Simulation summary

Within hybrid DFT (HSE06), AcBN2 (space group P-1) is found to have a calculated E_g (direct) of 3.29 eV.

Within r2SCAN+rVV10, Cu3 Sn1 Te4 (space group I-42m, #121) (no spin) is found to have a D_calc of 6.27 g cm⁻³, a cohesive energy E_c of 3.39 eV atom⁻¹ and a DOS at E_F of 0.392 per eV per atom.

Ag2 Tc1 Zn1 (space group P-3m1, #164) was studied in DFT (r2SCAN) (remark: the magnetic order is undecided), where its magnetic moment equals 0.00 μB per atom.

NaCaSb (space group Pnma) was studied in DFT (r2SCAN), where its magnetic moment equals 0.00 μB per atom.

Within DFT (r2SCAN), the (100) face of Al2 Li1 O4 (space group Fd-3m, #227) is found to have a surface energy γ of 0.91 J/m^2.

Within r2SCAN+U, Fe1 O5 Si1 V1 (space group P4122, #91) (remark: the magnetic order is undecided) is found to have a magnetic moment of 0.00 μB per atom.

ZrTa3Fe7Co (space group P3m1) (double counting: fixed, bands: pbesol, kelvin: 600) was studied in PBEsol+DMFT at 600 K with a fixed double counting, paramagnetic, where its energy gap from paramagnetic DMFT equals 0.0 eV, its DMFT quasiparticle mass enhancement m*/m_b equals 1.85, its γ per formula unit (DMFT) equals 76.2 mJ/(mol K²), its max. long-lived local moment m_z (DMFT, PM phase) equals 0.82 μ_B and its largest unscreened (instantaneous) local moment along one axis within DMFT equals 2.00 μ_B.

Within r2SCAN+rVV10, Cu3Pd(P2O7)2 (space group P-1) is found to have a magnetic moment of 0.00 μB per atom.

Within DFT (r2SCAN), Nb6Si (space group Cmcm) is found to have a volume of 17.6 Å³ per atom.

Within r2SCAN+U, O4 Ti1 V1 (space group P21, #4) is found to have a D_calc of 4.44 g cm⁻³ and an energy relative to competing phases of 20 meV atom⁻¹.

Within r2SCAN+rVV10, C1 N3 P1 (space group R-3m, #166) is found to have a magnetic moment of 0.00 μB per atom.

Within r2SCAN+U, Cu1 In1 Mn1 O5 Zn2 (space group R3m, #160) is found to have a Young's modulus of 101 GPa.

Within r2SCAN+rVV10, Fe1 S6 Sc2 Ta1 (space group P21/m, #11) is found to have a largest local moment of 3.03 μ_B, a saturation magnetic polarisation J_s of 0.00 T, a spin polarization ratio at the Fermi energy (absolute value) of 0.00 % and a magnetic energy difference ΔE = E_other − E_FM (lowest-energy other order) of -17 meV per magnetic atom.

As1 Ge2 In1 (space group I-42d, #122) was studied in r2SCAN+rVV10, where its volume equals 25.7 Å³ per atom.

Au2 Mn1 (space group Cmcm, #63) was studied in r2SCAN+rVV10, where its D_calc equals 15.02 g cm⁻³, its cohesive energy E_c equals 3.96 eV atom⁻¹ and its DOS at E_F equals 0.297 per eV per atom. Measurements on Au2 Mn1 (body-centred tetragonal, I4/mmm) find a density of 15.33 g/cm³ (powder, Debye-Scherrer X-ray diffraction).

Within hybrid DFT (HSE06), CsPbBi (space group Pnma) is found to have a calculated E_g (direct) of 1.50 eV and a calculated electronic band gap E_g with SOC included of 1.27 eV.